Calculated properties

compound  system  method  remark  result
pristine (110) surface of rutile SnO2  ordered monolayer of the carboxylic acid C9H18O2 (R-COOH → RCOO* + H*, R = octyl, H* on a surface anion)  r²SCAN+rVV10 on rev-vdW-DF2 geometries  not checked against measurements; sensitive to the slab's thickness; a small difference, which magnifies errors  differential reaction energy per molecule from 2.33 to 3.11 molecules/nm² (negative = favorable) -2.5 eV
ZrO2(-111) (monoclinic, clean surface)  ordered monolayer of the carboxylic acid C7H5F9O2 (R-COOH → RCOO* + H*, R = 1H,1H,2H,2H-perfluorohexyl, H* on a surface anion)  optB88-vdW on rev-vdW-DF2 geometries  not checked against measurements; a small difference, which magnifies errors  differential reaction energy per molecule from 2.25 to 3.38 molecules/nm² (negative = favorable) -2.4 eV
bare (10-10)-oriented AlN surface  ordered monolayer of the thiol C12H10S (R-SH → RS* + H*, R = biphenyl-4-yl, H* on a surface anion)  optB88-vdW on rev-vdW-DF2 geometries  not checked against measurements; a small difference, which magnifies errors  differential reaction energy per molecule from 2.59 to 3.24 molecules/nm² (negative = favorable) -4.3 eV; differential reaction energy per molecule from 3.24 to 4.32 molecules/nm² (negative = favorable) -3.5 eV
Al2O3(0001) (α phase, clean surface)  ordered monolayer of the thiol C18H38S (R-SH → RS* + H*, R = octadecyl, H* on a surface anion)  optB88-vdW on rev-vdW-DF2 geometries  not checked against measurements; a small difference, which magnifies errors  differential reaction energy per molecule from 2.56 to 3.41 molecules/nm² (negative = favorable) -3.7 eV; differential reaction energy per molecule from 3.41 to 5.11 molecules/nm² (negative = favorable) -3.3 eV